Simulation summary

## wurtzite AlN, Ge atom occupying an Al lattice site adjacent to a Zn atom occupying an Al lattice site
HSE06 results
remark: shallow levels aren't counted
maximum stable defect charge q: 1 e
lowest stable q: -2 e

## TbCu4Ag (space group F-43m), (100) surface, ending in half a plane of Ag over 2 Cu
r²SCAN results
tensile surface stress τ averaged over in-plane directions: 0.8 N/m